Simulation summary

Q: What does DFT-r2SCAN give for a C–Ga defect pair (C_O–Ga_Al) in α-aluminum(III) oxide (R-3c) (charge state +2) (remark: such values missed their lab check)?
A: The defect-induced change in the 1s binding energy of one oxygen atom 2.1 Å from the center of the defect (initial-state model, relative to the perfect crystal) is 2.90 eV, the defect-induced change in the 1s binding energy of one oxygen atom 2.2 Å from the center of the defect (initial-state model, relative to the perfect crystal) is 2.88 eV, the initial-state O 1s core-level binding-energy shift relative to the perfect crystal (single atom 2.4 Å from the defect center, lower value of the 2 inequivalent sites at that distance) is 0.48 eV, the initial-state O 1s core-level binding energy shift relative to the pristine crystal for an atom 2.4 Å from the defect center (higher value of 2 inequivalent site types at that distance) is 0.59 eV, the defect-induced change in the 1s binding energy of one oxygen atom 2.5 Å from the center of the defect (initial-state model, relative to the perfect crystal) is 0.78 eV and the defect-induced change in the 1s binding energy of one oxygen atom 2.6 Å from the center of the defect (initial-state model, relative to the perfect crystal) is 0.67 eV.

Task: estimate the DFT-r2SCAN result for Si on Hf's site next to a vacancy of O in HfSiO4 (I41/amd) (charge +2) (remark: such values missed their lab check).
Answer: initial-state O 1s core-level binding energy shift relative to the pristine crystal, averaged over 2 atoms at 1.7 Å from the defect center (lower value of 2 inequivalent site types at that distance) 0.70 eV, initial-state O 1s core-level binding energy shift relative to the pristine crystal for an atom 1.7 Å from the defect center (higher value of 2 inequivalent site types at that distance) 0.90 eV, defect-induced change in the 1s binding energy of one oxygen atom 2.5 Å from the center of the defect (initial-state model, relative to the perfect crystal) -0.05 eV, defect-induced change in the 1s binding energy of one oxygen atom 2.7 Å from the center of the defect (initial-state model, relative to the perfect crystal) 0.76 eV, initial-state chemical shift of the O 1s binding energy with respect to the defect-free host, averaged over 2 atoms located 2.9 Å from the center of the defect 0.99 eV and defect-induced change in the 1s binding energy of one oxygen atom 3.4 Å from the center of the defect (initial-state model, relative to the perfect crystal) 0.52 eV

Task: estimate the DFT-r2SCAN result for Al on Y's site next to a vacancy of O in cubic Y2O3 (Ia-3) (charge -2, on the Y site with 6 O at 2.25 to 2.33 Å) (remark: such values missed their lab check).
Answer: defect-induced change in the 1s binding energy of one oxygen atom 2.3 Å from the center of the defect (initial-state model, relative to the perfect crystal) -0.25 eV, defect-induced change in the 1s binding energy of one oxygen atom 2.4 Å from the center of the defect (initial-state model, relative to the perfect crystal) -0.29 eV, defect-induced change in the 1s binding energy of one oxygen atom 2.8 Å from the center of the defect (initial-state model, relative to the perfect crystal) -0.94 eV, defect-induced change in the 1s binding energy of one oxygen atom 2.9 Å from the center of the defect (initial-state model, relative to the perfect crystal) -0.97 eV, defect-induced change in the 1s binding energy of one oxygen atom 3.5 Å from the center of the defect (initial-state model, relative to the perfect crystal) -1.20 eV and defect-induced change in the 1s binding energy of one oxygen atom 3.6 Å from the center of the defect (initial-state model, relative to the perfect crystal) -0.51 eV

Q: What does DFT-r2SCAN give for Sr on Hf's site next to Y on Hf's site in HfZrO4 (Pc) (polar orthorhombic phase, Hf and Zr in alternate (001) planes, charge -1) (remark: such values missed their lab check)?
A: The initial-state O 1s core-level binding-energy shift relative to the perfect crystal (single atom 4.2 Å from the defect center, lower value of the 2 inequivalent sites at that distance) is -0.63 eV and the initial-state O 1s core-level binding energy shift relative to the pristine crystal for an atom 4.2 Å from the defect center (higher value of 2 inequivalent site types at that distance) is -0.48 eV.

Q: What does DFT-r2SCAN give for Cl on O's site next to a vacancy of Zr in monoclinic ZrO2 (P21/c) (charge -1, on the O site with 3 Zr at 2.05 to 2.16 Å) (remark: such values missed their lab check)?
A: The initial-state O 1s core-level shift (CLS, binding-energy scale) from the perfect lattice for one atom in the shell 3.2 Å from the defect center, ranked 3rd of the shell's 4 site classes by decreasing value is 0.03 eV, the oxygen 1s initial-state chemical shift in binding energy, referenced to the perfect lattice, for the atom with the 2nd highest value among 4 distinct kinds lying 3.2 Å from the centre of the defect is 0.09 eV, the O 1s binding energy shift from the defect-free crystal in the initial-state approximation, for one atom 3.2 Å from the defect centre (highest value of 4 site types at this distance) is 0.15 eV, the defect-induced change in the 1s binding energy of one oxygen atom 3.3 Å from the center of the defect (initial-state model, relative to the perfect crystal) is -0.16 eV, the defect-induced change in the 1s binding energy of one oxygen atom 3.4 Å from the center of the defect (initial-state model, relative to the perfect crystal) is -0.89 eV and the defect-induced change in the 1s binding energy of one oxygen atom 3.5 Å from the center of the defect (initial-state model, relative to the perfect crystal) is -0.10 eV.

Task: estimate the DFT-r2SCAN result for Cl on O's site next to interstitial H in Cu2O (Pn-3m) (charge 0) (remark: such values missed their lab check).
Answer: defect-induced change in the 1s binding energy of one oxygen atom 3.5 Å from the center of the defect (initial-state model, relative to the perfect crystal) -0.37 eV, defect-induced change in the 1s binding energy of one oxygen atom 3.8 Å from the center of the defect (initial-state model, relative to the perfect crystal) -0.31 eV and defect-induced change in the 1s binding energy of one oxygen atom 4.7 Å from the center of the defect (initial-state model, relative to the perfect crystal) -0.24 eV

Task: estimate the DFT-r2SCAN result for a C–Ti defect pair (C_O–Ti_Ga) in monoclinic gallium sesquioxide (q = -1, sites: O (4 Ga at 1.87–2.07 Å) and Ga (6 O at 1.94–2.07 Å)) (remark: such values missed their lab check).
Answer: O 1s E_B(defective) − E_B(pristine), initial state only, 2-atom average for the highest-valued of 3 kinds of site at 3.1 Å from the defect centre -0.46 eV, defect-induced change in the 1s binding energy of one oxygen atom 3.2 Å from the center of the defect (initial-state model, relative to the perfect crystal) -0.54 eV, initial-state chemical shift of the O 1s binding energy with respect to the defect-free host, averaged over 2 atoms located 3.8 Å from the center of the defect -0.49 eV and defect-induced change in the 1s binding energy of one oxygen atom 4.0 Å from the center of the defect (initial-state model, relative to the perfect crystal) -0.51 eV